Simulation summary

## β-lithium orthophosphate in No. 31
r2SCAN+rVV10 results
shear modulus: 46 GPa
Young's modulus (Y): 116 GPa

## Dy4Ni3Ir in No. 25
r2SCAN meta-GGA results
shear modulus: 25 GPa
Young's modulus (Y): 70 GPa

## jervisite (NaScSi2O6)
r2SCAN meta-GGA results
shear modulus: 64 GPa
Young's modulus (Y): 162 GPa

## Y4CBi2 in No. 139
r2SCAN+rVV10 results
shear modulus: 30 GPa
Young's modulus (Y): 77 GPa

## HfTi2N in No. 12
r2SCAN meta-GGA results
shear modulus: 93 GPa
Young's modulus (Y): 233 GPa

## Sc5Ge2Se2 in Cmce
r2SCAN meta-GGA results
shear modulus: 47 GPa
Young's modulus (Y): 118 GPa

## strontium tetrafluoroberyllate in No. 14
r2SCAN+rVV10 results
shear modulus: 26 GPa
Young's modulus (Y): 69 GPa

## BaZnIn in No. 62
r2SCAN meta-GGA results
shear modulus: 16 GPa
Young's modulus (Y): 41 GPa